Computed values

Q: What does GGA-PBE give for the rutile vanadium dioxide (100) surface (6.9 Å thick film)?
A: The average distance from each atom to its closest neighbor is 1.839 Å, the slab thickness between the outermost nuclei is 6.529 Å and the minimum interatomic distance is 1.785 Å.

Task: estimate the GFN1-xTB (tight binding) result for ordered Si0.5Ge0.5C (space group P-4m2).
Answer: bulk modulus 184 GPa

Task: estimate the RPBE result for Hf2NbZr3C3N3 (space group P31m) (remark: doubtful: it includes the strain energy of another functional's geometry).
Answer: enthalpy of formation -1.07 eV per atom

Q: What does HSE06 give for the matlockite-type barium hydride chloride (100) surface (8.8 Å thick film)?
A: The conduction band minimum below the vacuum level is 1.03 eV.

Q: What does GGA-PBE give for B8 magnesium telluride?
A: The theoretical energy band gap is 0.84 eV.
As measured, MgTe (phase not stated) has a band gap of 3.5 eV (approximate).

Task: estimate the GGA-PBEsol result for HfTa2Nb2C5 (space group Imm2).
Answer: volume 11.2 Å^3/atom

Q: What does PET-OMAD-S (machine-learned potential) give for InGa2Al3As4P2 (space group P1)?
A: The volume is 22.8 Å^3/atom.

Task: estimate the SCAN result for Nb6AlSn (space group Pm-3).
Answer: volume 17.8 Å^3/atom

Task: estimate the GGA-PBEsol result for the β-cobalt (001) surface (14.0 Å thick film).
Answer: surface energy γ 2.92 J m⁻²
Experimentally, Co (Fm-3m) has a mean surface energy of 2.282 J/m² (high temperature, near melting point).

Q: What does WC give for a neutral Sb interstitial (Sb_i) in ordered AlAs0.75Sb0.25 (space group Pmm2) (cell size N_atoms = 32)?
A: The theoretical energy gap between occupied and unoccupied states is 0.000 eV.

Task: estimate the PBE+rVV10L result for Y3FeCu (space group P6_3/m).
Answer: net magnetization 0.03 μ_B/atom

Q: What does r2SCAN+rVV10 give for the chromium tantalate (110) surface (space group I4_1md) (7.0 Å thick film)?
A: The net magnetization is 0.50 μ_B/atom.

Task: estimate the GGA-PBEsol result for sodium bismuth sulfide (space group Fdd2).
Answer: enthalpy of formation -0.77 eV per atom

Task: estimate the LDA result for the AlGa5As6 (010) surface (space group Cm) (6.1 Å thick film).
Answer: conduction band minimum below the vacuum level 4.88 eV

Q: What does HSE06@PBE give for the ordered Si0.5Sn0.5 (0001) surface (space group P6_3/mmc) (H-terminated 13.8 Å slab)?
A: The ionization potential is 4.81 eV.

Task: estimate the HSE06 result for Zn16Ga2Se3S6Te9 (space group P1) (pair arrangement: intermediate).
Answer: theoretical largest gap near EF 1.286 eV and theoretical energy gap between occupied and unoccupied states 1.286 eV

Q: What does WC give for the CrB-type calcium monosilicide (001) surface (9.7 Å thick film) (remark: doubtful)?
A: The DOS within ~0.2 eV of EF is 0.253 states/eV per atom.

Q: What does PBE0@PBE give for the tantalum pentoxide (010) surface (space group Cmmm) (6.6 Å thick film)?
A: The ionization potential is 7.24 eV.

Task: estimate the GGA-PBE result for the silver arsenide (0001) surface (space group P6_3/mmc) (7.2 Å thick film).
Answer: work function Φ 4.63 eV

Q: What does MEAM (force field) give for CoCu3 (space group Pm-3m)?
A: The volume is 11.8 Å^3/atom.

Q: What does GGA-PBEsol give for Hf2SnGeO8 (space group Immm)?
A: The me* is 0.34 m0.

Task: estimate the r²SCAN result for the Ga2AlN3 (010) surface (space group Imm2) (14.3 Å thick film).
Answer: conduction band minimum below the vacuum level 3.65 eV

Task: estimate the PBE0@PBE result for a sheet of tungsten ditelluride (space group R3m) (thickness of 2 layers).
Answer: theoretical lowest direct band-gap energy E_dir 2.114 eV

Task: estimate the GGA-PBEsol result for the (001) surface of B20 MnSi (space group P213) (9.0 Å film).
Answer: net magnetization 0.76 μ_B/atom

Task: estimate the r²SCAN result for Si on the P site (Si_P) in zinc-blende boron phosphide (space group F-43m) (site fraction 1/27) (remark: doubtful: the moment doesn't fit the electron count, so bands are partly filled on this k-mesh).
Answer: net spin magnetisation per cell 0.777 μB and highest spin moment of any atom 0.033 μB

Q: What does LDA give for SnBiSbTe4 (space group R3m) (remark: doubtful: it includes the strain energy of another functional's geometry)?
A: The enthalpy of formation is -0.21 eV per atom.

Task: estimate the r²SCAN result for the RbO (100) surface (space group Immm) (6.2 Å thick film).
Answer: surface energy γ 0.48 J m⁻²

Q: What does rVV10 give for Ga on the Mn site (Ga_Mn) in H4FeMnO4 (space group P2/m) (site fraction 1/4) (remark: not the ground state)?
A: The net spin magnetisation per cell is 30.07 μB and the highest spin moment of any atom is 4.158 μB.

Task: estimate the HSE06@PBE result for the ordered Sn0.25Si0.75 (010) surface (space group Fmm2) (H-terminated 4.8 Å slab).
Answer: theoretical energy band gap 1.66 eV

Task: estimate the GGA-PBEsol result for the LiPd2Sn (110) surface (space group Fm-3m) (8.9 Å thick film).
Answer: work function Φ 4.34 eV

Task: estimate the GGA-PBE result for Sc5AlN6 (space group C2/m).
Answer: minimum interatomic distance 2.168 Å

Task: estimate the GGA-PBE result for VNiF (space group R3m).
Answer: DOS within ~0.2 eV of EF 0.995 states/eV per atom and Fermi-surface average of vF 2.501 10⁵ m/s